Simulation summary

1. Hf3Ti (space group Pm-3m): GGA-PBEsol mean density of states in a window of roughly ±0.4 eV centred on E_F 1.496 states/eV per atom, highest phonon frequency at q = 0 for the cell used in the calculation 156.0 cm^-1, mixing enthalpy (reference states: Hf and Ti, both in space group Fm3̄m) 21.59 meV per atom
2. Mg₂HfB₆ (space group R3̄m, #166): r²SCAN mean density of states in a window of roughly ±0.4 eV centred on E_F 0.203 states/eV per atom
3. LaCa (space group P4/mmm, #123): r2SCAN+D4 mean density of states in a window of roughly ±0.4 eV centred on E_F 1.647 states/eV per atom
4. B2 RuAl (space group Pm-3m): GGA-PBE mean density of states in a window of roughly ±0.4 eV centred on E_F 0.755 states/eV per atom, ħω_p (directional average) 7.684 eV, direction-averaged ρλ 5.625 10⁻¹⁶ Ω m²
5. CaLi (space group P4/mmm, #123): GGA-PBEsol mean density of states in a window of roughly ±0.4 eV centred on E_F 0.932 states/eV per atom, highest phonon frequency at q = 0 for the cell used in the calculation 266.7 cm^-1
6. rock salt lanthanum monophosphide (space group Fm3̄m, #225): WC mean density of states in a window of roughly ±0.4 eV centred on E_F 0.159 states/eV per atom
7. Pb₃Al (space group Pm3̄m, #221): rSCAN (remark: doubtful) mean density of states in a window of roughly ±0.4 eV centred on E_F 0.552 states/eV per atom
8. ZrHf₂B₆ (space group R3̄m, #166): GGA-PBEsol mean density of states in a window of roughly ±0.4 eV centred on E_F 0.090 states/eV per atom, Hill shear modulus 249.3 GPa, VRH Young's modulus 567.0 GPa, highest phonon frequency at q = 0 for the cell used in the calculation 808.4 cm^-1, mixing enthalpy with respect to P6/mmm HfB₂ and P6/mmm ZrB₂ 0.611 meV per atom, Poisson's ratio (Voigt–Reuss–Hill average) 0.137
9. ScLu₂Mg₃ (space group P3̄m1, #164): GGA-PBEsol mean density of states in a window of roughly ±0.4 eV centred on E_F 1.018 states/eV per atom, mixing enthalpy with respect to Pm3̄m MgLu and Pm3̄m MgSc 5.624 meV per atom, Hill shear modulus 26.73 GPa, VRH Young's modulus 67.85 GPa, highest phonon frequency at q = 0 for the cell used in the calculation 241.6 cm^-1, Poisson's ratio (Voigt–Reuss–Hill average) 0.269
10. In₂Ti (space group P4/mmm, #123): GGA-PBEsol mean density of states in a window of roughly ±0.4 eV centred on E_F 0.851 states/eV per atom, near-E_F spin polarization 1.70 %, largest on-site spin moment 0.372 Bohr magnetons
11. body-centered cubic elemental lithium: DFT-LDA mean density of states in a window of roughly ±0.4 eV centred on E_F 0.496 states/eV per atom
12. MgTiB4 (space group Pmmm): r²SCAN mean density of states in a window of roughly ±0.4 eV centred on E_F 0.244 states/eV per atom
13. Mo₃Nb (space group Fm3̄m, #225): RPBE mean density of states in a window of roughly ±0.4 eV centred on E_F 0.522 states/eV per atom
14. HgLa (space group R3̄m, #166): r²SCAN mean density of states in a window of roughly ±0.4 eV centred on E_F 1.101 states/eV per atom
15. IrHf₂ (space group I4/mcm, #140): r2SCAN+rVV10 mean density of states in a window of roughly ±0.4 eV centred on E_F 0.840 states/eV per atom
16. aurostibite (gold diantimonide), pressurized to 4 GPa: DFT-LDA mean density of states in a window of roughly ±0.4 eV centred on E_F 0.386 states/eV per atom
17. Ag3Ir (space group Pm-3m): GGA-PBEsol mean density of states in a window of roughly ±0.4 eV centred on E_F 0.744 states/eV per atom, highest phonon frequency at q = 0 for the cell used in the calculation 196.5 cm^-1, mixing enthalpy (reference states: Ir and Ag, both in space group Fm3̄m) 414.3 meV per atom
18. Al₄OsNi₃ (space group Im3̄m, #229): vdW-DF-C09 mean density of states in a window of roughly ±0.4 eV centred on E_F 0.412 states/eV per atom, mixing enthalpy with respect to Pm3̄m OsAl and Pm3̄m NiAl -12.91 meV per atom
19. B2 nickel monoaluminide: rSCAN mean density of states in a window of roughly ±0.4 eV centred on E_F 0.424 states/eV per atom
20. pyrite-type rhodium diselenide: GGA-PBE mean density of states in a window of roughly ±0.4 eV centred on E_F 0.672 states/eV per atom
21. MoAl5 (space group P6322): WC mean density of states in a window of roughly ±0.4 eV centred on E_F 0.201 states/eV per atom
22. V₃Zr (space group Fm3̄m, #225): r²SCAN mean density of states in a window of roughly ±0.4 eV centred on E_F 1.585 states/eV per atom
23. VNb₂B₆ (space group R3̄m, #166): GGA-PBEsol mean density of states in a window of roughly ±0.4 eV centred on E_F 0.409 states/eV per atom, Hill shear modulus 223.2 GPa, VRH Young's modulus 536.0 GPa, highest phonon frequency at q = 0 for the cell used in the calculation 870.1 cm^-1, mixing enthalpy with respect to P6/mmm NbB₂ and P6/mmm VB₂ 29.16 meV per atom, Poisson's ratio (Voigt–Reuss–Hill average) 0.201
24. Ti₃LuN₄ (space group Pm3̄m, #221): LAK mean density of states in a window of roughly ±0.4 eV centred on E_F 0.374 states/eV per atom